Computed values

HSE06 run on Fe2S2ClI (space group Pmm2) (remark: doubtful) finished: computed electronic band gap = 0.65 eV
HSE06 run on Na2TeF6 (space group P-31m), ordered P-31m structure with 67% unlike-atom pairs finished: computed electronic band gap = 5.40 eV
M05-2X run on Zn4Pb3Te7 (space group Cm) finished: computed electronic band gap = 3.28 eV
HSE06 run on SbGa3Se4Te2 (space group Cm), under uniaxial strain of +1.6% in the [100] direction, other dimensions fixed finished: computed electronic band gap = 1.43 eV
HSE06 run on CdAu2GeSe4 (space group Amm2) finished: computed electronic band gap = 0.00 eV
HSE06 run on HgHfS2 (space group R-3m) finished: computed electronic band gap = 0.57 eV
PBEsol run on Mg3Zn2CdS3Se3 (space group Cm) finished: computed electronic band gap = 1.68 eV
GW (G₀W₀@PBEsol) run on ordered Mg0.5Zn0.5Se (space group R3m), under biaxial strain of +2.4% in the (10-10) plane, other dimensions fixed finished: computed electronic band gap = 2.41 eV
HSE12 run on NiPt4Fe4 (space group I4/mmm) finished: computed electronic band gap = 0.00 eV
r²SCAN run on TaHfS3Te (space group P3m1) finished: computed electronic band gap = 0.00 eV
HSE06 run on IrPtAg2Al4 (space group P4mm), +1.5% uniaxial strain along [100] finished: computed electronic band gap = 0.00 eV
HSE06 run on TlCrF6 (space group R-3), at the lattice parameters of MoTlF6 finished: computed electronic band gap = 1.70 eV
HSE06 run on WSeBr2I2 (space group P1) finished: computed electronic band gap = 1.33 eV
HSE06 run on Ag2BaSiS3Se (space group Cmc21) finished: computed electronic band gap = 1.84 eV
HSE06 run on La3Cu2Zn4 (space group C2/m), +1.2% shear strain between [100] and [010] finished: computed electronic band gap = 0.00 eV
PBEsol run on TiSnPb2O6 (space group Fm-3m) finished: computed electronic band gap = 2.57 eV